{"compound": "ε-FeSi(001)", "space_group": "P2₁3", "system": "4.4 Å slab", "method": "optB88-vdW", "remark": "doubtful: it includes the strain energy of another functional's geometry", "γ_surf [J/m^2]": 2.46}
{"compound": "orthorhombic W₂Ta₂C₃N", "space_group": "Fmm2", "method": "MACE-MPA-0 (machine-learned potential)", "ΔHf [eV/atom]": -0.33}
{"compound": "tetragonal Sn₄La₂RbKO₁₂", "space_group": "I4/mmm", "method": "DFT (PBE)", "remark": "doubtful", "hole eff. mass (directional harmonic avg.) [m0]": 2.147}
{"compound": "rhombohedral Li₂SbNbO₆", "space_group": "R-3", "method": "MACE-MPA-0+D3(BJ) (machine-learned potential)", "ΔHf [eV/atom]": -2.29}
{"compound": "ZrO2", "system": "(100) film, about 10 Å thick", "method": "HSE06@PBE", "VBM depth below vacuum [eV]": 8.53}
{"compound": "3R-MoS₂", "space_group": "R3m", "system": "freestanding sheet, 3 monolayers", "method": "non-SCC DFTB+LJ (tight binding)", "me* [m0]": 0.60}
{"compound": "orthorhombic MnTa(100)", "space_group": "Cmmm", "system": "8.0 Å slab", "method": "DFT (PBE)", "γ_surf [J/m^2]": 2.27}
{"compound": "rhombohedral MgGaInO₄", "space_group": "R3m", "system": "neutral Oᵢ, 28-atom supercell, referenced to the pure elements", "method": "SevenNet-l3i5+D3(BJ) (machine-learned potential)", "formation enthalpy [eV]": 1.82}
{"compound": "hexagonal In₂SrP₂(11-20)", "space_group": "P6₃/mmc", "system": "4.1 Å slab", "method": "PET-OMAD-S+D3(BJ) (machine-learned potential)", "γ_surf [J/m^2]": 0.95}
{"compound": "WGeSi", "space_group": "I4mm", "method": "DFT-LDA", "ΔHf [eV/atom]": -0.20}
{"compound": "KLiBi2O6", "space_group": "R32", "method": "HSE06@PBE", "theoretical bandgap energy [eV]": 0.88}
{"compound": "orthorhombic TiSi", "space_group": "Cmmm", "method": "DFT (PBE)", "D(E) averaged from about 0.2 eV below to about 0.2 eV above EF [states/eV per atom]": 0.549}
{"compound": "tetragonal HfSiO(100)", "space_group": "P4/nmm", "system": "6.5 Å slab", "method": "DFT (PBEsol)", "remark": "doubtful", "D(E) averaged from about 0.2 eV below to about 0.2 eV above EF [states/eV per atom]": 0.181}
{"compound": "monoclinic SnVTe₄", "space_group": "P2/m", "method": "rVV10", "lattice parameter a [angstrom]": 6.233, "unit-cell parameter b [angstrom]": 3.870, "unit-cell edge length c [angstrom]": 7.531}
{"compound": "Sb₂Se₃", "system": "Ge_Sb (6-fold site) in a sheet, dopant: Ge, 12.5%", "method": "PW91", "theoretical largest Eg near the Fermi energy [eV]": 0.671, "theoretical energy of the lowest unoccupied state relative to the highest occupied state [eV]": 0.000}
{"compound": "tetragonal SnZnP₂", "space_group": "P-4m2", "system": "Te_P, 1 out of 16", "method": "r²SCAN+D3(BJ)", "theoretical largest Eg near the Fermi energy [eV]": 0.681, "theoretical energy of the lowest unoccupied state relative to the highest occupied state [eV]": 0.000, "experimental value": "undoped SnZnP2 (I-42d): band gap = 1.66 eV (298 K, direct)"}
{"compound": "tetragonal TaCs₃O₈", "space_group": "I-42m", "method": "DFT-LDA", "volume [Å^3/atom]": 17.3}
{"compound": "hexagonal Cs₃HBr₂(11-20)", "space_group": "P-6m2", "system": "9.8 Å slab", "method": "PET-OMat-S (machine-learned potential)", "γ_surf [J/m^2]": 0.12}
{"compound": "monoclinic BiSbTe₃", "space_group": "C2/m", "system": "freestanding sheet, 1 ML", "method": "PBE+D3", "theoretical direct gap Eg,dir [eV]": 1.097}
{"compound": "tetragonal FeRuV₂(110)", "space_group": "P4/mmm", "system": "8.3 Å slab", "method": "DFT (PBEsol)", "γ_surf [J/m^2]": 2.72}
{"compound": "B2 ZnMn", "system": "Au_Zn, 1 out of 16", "method": "PET-OMat-S (machine-learned potential)", "substitution energy E_sub [eV]": 0.05}
{"compound": "rhombohedral Sn₂ZnMg₃O₈", "space_group": "R-3m", "method": "DFT (PBE)", "volume [Å^3/atom]": 11.7}
{"compound": "trigonal Pd₂Te₂SeS", "space_group": "P3m1", "system": "neutral V_Pd (next to 6 Te), 36-atom supercell, referenced to the pure elements", "method": "PBE+D3(BJ)", "formation enthalpy [eV]": 1.67}
{"compound": "BaSrSi12", "space_group": "Amm2", "method": "DFT (PBE)", "remark": "doubtful: it includes the strain energy of another functional's geometry", "ΔH_mix relative to SrSi₆ (Cmcm) and BaSi₆ (Cmcm) [meV per atom]": 0.574}